amorphous Si39Mg36Al20Y5 oxide was studied in HSE06 hybrid DFT (remark: a learned potential made the glass), where its computed E_gap (incl. tail states) equals 5.40 eV.

Within r2SCAN with HSE06's shift, glassy silicon zirconium yttrium oxide (Si₀.₆₇Zr₀.₁₇Y₀.₁₆O₁.₉₂) (remark: a learned potential made the glass) is found to have a computed Eg (Tauc) of 5.73 eV and a n (λ = 633 nm) of 1.694.

Within r2SCAN+rVV10, amorphous Si66Ta24Hf5Zr5 oxide (remark: a learned potential made the glass) is found to have a mass per unit volume of 3.952 g/cm³, a Young's modulus of 73.3 GPa, an average coordination number of the cations of 4.47, a mean bond length of 1.762 Å and a ΔE_form of -3.03 eV per atom.

glassy silicon magnesium aluminum oxide (Si₀.₄₄Mg₀.₃₆Al₀.₂O₁.₅₄) was studied in r2SCAN meta-GGA (remark: a learned potential made the glass), where its energy of formation per atom equals -2.968 eV per atom.

Within r2SCAN+rVV10, amorphous 75SiO2–15.6K2O–9.4Na2O (mol%) (remark: a learned potential made the glass) is found to have a mass per unit volume of 2.288 g/cm³, a Young's modulus of 39.8 GPa, an average coordination number of the cations of 4.77, a mean bond length of 2.168 Å and a ΔE_form of -2.77 eV per atom.

Within r2SCAN+rVV10, amorphous Zn70Ga20In10 oxide (remark: a learned potential made the glass) is found to have a mass per unit volume of 5.578 g/cm³, a Young's modulus of 92.4 GPa, an average coordination number of the cations of 4.32, a mean bond length of 1.984 Å and a ΔE_form of -1.67 eV per atom.

Within r2SCAN+rVV10, glassy lanthanum titanium niobium oxide (La₀.₆₂Ti₀.₂₆Nb₀.₁₂O₁.₇₅) (remark: a learned potential made the glass) is found to have a mass per unit volume of 5.499 g/cm³, a Young's modulus of 78.4 GPa, an average coordination number of the cations of 6.40, a mean bond length of 2.316 Å and a ΔE_form of -3.57 eV per atom.

amorphous Al43B29Si28 oxide was studied in r2SCAN with HSE06's shift (remark: a learned potential made the glass), where its computed Eg (Tauc) equals 6.69 eV and its n (λ = 633 nm) equals 1.536.

glassy Zr-Nb-Al-O (cation ratio Zr:Nb:Al = 78:17:5) was studied in r2SCAN with HSE06's shift (remark: a learned potential made the glass), where its computed Eg (Tauc) equals 4.57 eV and its n (λ = 633 nm) equals 2.168.

glassy zinc germanium silicon oxide (Zn₀.₅₁Ge₀.₃Si₀.₁₉O₁.₄₉) was studied in r2SCAN with HSE06's shift (remark: a learned potential made the glass), where its n (λ = 633 nm) equals 1.780.

Within r2SCAN meta-GGA, glassy Ge₃As₂Sb₂Te₃ (remark: a learned potential made the glass) is found to have an ε(0) of 32.9.

Within r2SCAN+rVV10, glassy Te-Se-Si-Ge (30 at.% Se, 20 at.% Si and 5 at.% Ge, balance Te) (remark: a learned potential made the glass) is found to have a mass per unit volume of 4.356 g/cm³, a Young's modulus of 15.2 GPa, a mean coordination number (MCN) of 2.52, a mean bond length of 2.484 Å and a ΔE_form of -0.129 eV per atom.

glassy carbon (mass density 3.254 g cm⁻³) was studied in r2SCAN+rVV10 (remark: a learned potential made the glass), where its Young's modulus equals 836 GPa, its mean coordination number (MCN) equals 3.84, its mean bond length equals 1.533 Å, its ΔE_form equals 0.583 eV per atom and its pressure (−Tr(σ)/3) equals 8.3 GPa.

Within r2SCAN meta-GGA, glassy SiC₀.₁₄₅N₀.₀₆ (mass density 2.417 g cm⁻³) (remark: a learned potential made the glass) is found to have an ε(0) of 15.0.

glassy Al₂₉.₈Si₁₂.₈O₃₁.₆N₂₅.₈ was studied in r2SCAN with HSE06's shift (remark: a learned potential made the glass), where its computed Eg (Tauc) equals 4.68 eV and its n (λ = 633 nm) equals 1.846.

Within r2SCAN+rVV10, amorphous Si62La38 oxynitride with 20% N (remark: a learned potential made the glass) is found to have a mass per unit volume of 4.335 g/cm³, a Young's modulus of 89.4 GPa, an average coordination number of the cations of 5.19, a mean bond length of 2.118 Å and a ΔE_form of -2.91 eV per atom.

melt-quenched amorphous Fe₃CoP was studied in r2SCAN meta-GGA (remark: a learned potential made the glass), where its mass per unit volume equals 7.387 g/cm³, its mean coordination number (MCN) equals 12.3, its mean bond length equals 2.543 Å and its ΔE_form equals -0.132 eV per atom.

Within a learned potential, glassy Te-Se-Ge-Si (19 at.% Se, 18 at.% Ge and 6 at.% Si, balance Te) is found to have a density (d) of 4.878 g/cm³, a number density n of 28.66 atoms/nm³ and an average CN of 2.573.

Within r2SCAN+rVV10, glassy (Ti₀.₅Zr₀.₅)O₂ (remark: a learned potential made the glass) is found to have a mass per unit volume of 4.792 g/cm³, a Young's modulus of 132 GPa, an average coordination number of the cations of 6.14, a mean bond length of 2.046 Å and a ΔE_form of -3.48 eV per atom.

Within HSE06 hybrid DFT, glassy S-Ge-Sb (25 at.% Ge and 24 at.% Sb, balance S) (remark: a learned potential made the glass) is found to have a computed band gap excluding tail states of 1.99 eV.

Within r2SCAN meta-GGA, amorphous Hf67Sc28Al5 oxynitride with 50% N (remark: a learned potential made the glass) is found to have an ε(0) of 23.7.

glassy silicon boron oxide (Si₀.₆₂B₀.₃₈O₁.₈₁) was studied in r2SCAN meta-GGA (remark: a learned potential made the glass), where its ε(0) equals 3.65.

glassy Ge-Se-As-Sb (30 at.% Se, 20 at.% As and 6 at.% Sb, balance Ge) was studied in r2SCAN with HSE06's shift (remark: a learned potential made the glass), where its n (λ = 1550 nm) equals 4.157.

Within r2SCAN meta-GGA, glassy Si-B-O (cation ratio Si:B = 85:15) (remark: a learned potential made the glass) is found to have an ε(0) of 3.58.

Within HSE06 hybrid DFT, amorphous Al40.5Mg30Si21.5Y8 oxide (remark: a learned potential made the glass) is found to have a computed E_gap (incl. tail states) of 5.23 eV.

glassy Si₃₁.₁B₈.₈O₃₀.₁N₃₀.₁ was studied in r2SCAN+rVV10 (remark: a learned potential made the glass), where its mass per unit volume equals 2.540 g/cm³, its Young's modulus equals 132 GPa, its average coordination number of the cations equals 3.75, its mean bond length equals 1.646 Å and its ΔE_form equals -1.82 eV per atom.

glassy Hf₂₅.₉La₁₀.₆O₅₅.₃N₈.₃ was studied in r2SCAN+rVV10 (remark: a learned potential made the glass), where its mass per unit volume equals 8.474 g/cm³, its Young's modulus equals 123 GPa, its average coordination number of the cations equals 6.34, its mean bond length equals 2.239 Å and its ΔE_form equals -3.46 eV per atom.

glassy S-Sb-Se-Ge (31 at.% Sb, 12 at.% Se and 7 at.% Ge, balance S) was studied in r2SCAN+rVV10 (remark: a learned potential made the glass), where its mass per unit volume equals 3.986 g/cm³, its Young's modulus equals 18.1 GPa, its mean coordination number (MCN) equals 2.52, its mean bond length equals 2.455 Å and its ΔE_form equals -0.222 eV per atom.

Within r2SCAN meta-GGA, glassy W-B-Si (39 at.% B and 10 at.% Si, balance W) (remark: a learned potential made the glass) is found to have a mass per unit volume of 13.98 g/cm³, a mean coordination number (MCN) of 10.7, a mean bond length of 2.541 Å and a ΔE_form of 0.0579 eV per atom.

glassy titanium niobium zirconium oxide (Ti₀.₅₈Nb₀.₃₃Zr₀.₀₉O₂.₁₆₅) was studied in r2SCAN with HSE06's shift (remark: a learned potential made the glass), where its computed Eg (Tauc) equals 4.13 eV and its n (λ = 633 nm) equals 2.346.

glassy Se-S-Si (33 at.% S and 5 at.% Si, balance Se) was studied in r2SCAN with HSE06's shift (remark: a learned potential made the glass; this method failed a lab check: Tauc gap, between like materials), where its computed Eg (Tauc) equals 1.72 eV.

Within r2SCAN meta-GGA, glassy Sb-Te-Se-S (31 at.% Te, 23 at.% Se and 5 at.% S, balance Sb) (remark: a learned potential made the glass) is found to have an ε(0) of 39.7.